B2GP-PLYP-D3(BJ)//ωB97X-D3(BJ) run on gas-phase dissociative ionization e⁻ + Hacnac → CH3NHC(CH2)CHC(O)CH3 + H⁺ + 2 e⁻, parent molecule: 4-methylamino-3-penten-2-one (remark: this method's mean absolute error is over its lab check's limit) finished: thermochemical threshold energy at 0 K = 17.43 eV
B2GP-PLYP-D3(BJ)//ωB97X-D3(BJ) run on gas-phase dissociative electron attachment e⁻ + BCl2(OiPr) → BCl(OiPr) + Cl⁻ (remark: not checked against measurements) finished: thermochemical threshold energy at 0 K = 1.56 eV
r²SCAN-D4//ωB97X-D3(BJ) run on process CF2ClI(g) + e⁻ → CFClI(g) + F⁺(g) + 2e⁻ finished: thermochemical threshold energy at 0 K = 22.19 eV
r²SCAN-D4//ωB97X-D3(BJ) run on the gas-phase ion-pair formation e⁻ + Ga(O2CH)3 → Ga(O2CH)2⁺ + O2CH⁻ + e⁻ (remark: not checked against measurements) finished: thermochemical threshold energy at 0 K = 8.32 eV
PBE0-D3(BJ)//ωB97X-D3(BJ) run on process CoCl2(NH2)(g) + e⁻ → CoCl(NH2)(g) + Cl⁺(g) + 2e⁻ (remark: not checked against measurements) finished: thermochemical threshold energy at 0 K = 15.33 eV
B2GP-PLYP-D3(BJ)//ωB97X-D3(BJ) run on CO⁺ + MoH(CO)4 + 2e⁻ fragmentation channel of gas-phase MoH(CO)5 under electron impact (remark: not checked against measurements) finished: thermochemical threshold energy at 0 K = 15.56 eV
B2GP-PLYP-D3(BJ)//ωB97X-D3(BJ) run on formation of the ReOF3⁺/F⁻ ion pair in electron collisions with free ReOF4 molecules (remark: not checked against measurements) finished: thermochemical threshold energy at 0 K = 10.93 eV
ωB97M-V//ωB97X-D3(BJ) run on process CF3OH(g) + e⁻ → CF2OH(g) + F⁺(g) + 2e⁻, parent molecule: trifluoromethanol finished: thermochemical threshold energy at 0 K = 22.93 eV
r²SCAN-D4//ωB97X-D3(BJ) run on gas-phase dissociative ionization e⁻ + ZrCpBr3 → ZrCpBr2⁺ + Br + 2 e⁻ (remark: not checked against measurements) finished: thermochemical threshold energy at 0 K = 10.92 eV
B2GP-PLYP-D3(BJ)//ωB97X-D3(BJ) run on the gas-phase dissociative electron attachment e⁻ + SiF(OH)2 → Si(OH)2 + F⁻ (remark: not checked against measurements) finished: thermochemical threshold energy at 0 K = 1.21 eV
PBE0-D3(BJ)//ωB97X-D3(BJ) run on formation of the SnCl⁺/Cl⁻ ion pair in electron collisions with free SnCl2 molecules (remark: not checked against measurements) finished: thermochemical threshold energy at 0 K = 7.59 eV
ωB97M-V//ωB97X-D3(BJ) run on gas-phase dissociative ionization e⁻ + Zn(OH)(acac) → Zn(acac)⁺ + OH + 2 e⁻, acac: acetylacetonato (remark: not checked against measurements) finished: thermochemical threshold energy at 0 K = 10.98 eV